Simulation summary

amorphous HfO$_{2}$ on an amorphous InGaZn$_{4}$O$_{7}$ substrate, Zn atom (bonded to 3 O at 1.86 to 1.91 Å; 2.9 Å from the defect's centre; 5.9 Å into the amorphous InGaZn4O7 from the interface) at an O vacancy (charge +2; 5.5 Å into the amorphous InGaZn4O7 from the interface) in a stack by HSE06 (remark: one small model of the interface; includes a wider rearrangement of the stack) => intrinsic-atomic-orbital (IAO) charge of Zn (ground state) 1.49 e
amorphous HfO$_{2}$ on an amorphous InGaZnO$_{4}$ substrate, Zn atom (bonded to 4 O at 1.91 to 2.17 Å; 2.3 Å from the defect's centre; 0.2 Å into the amorphous HfO2 from the interface) at interstitial H (charge +1; 1.0 Å into the amorphous InGaZnO4 from the interface) in a stack by HSE06 (remark: one small model of the interface) => intrinsic-atomic-orbital (IAO) charge of Zn (ground state) 1.51 e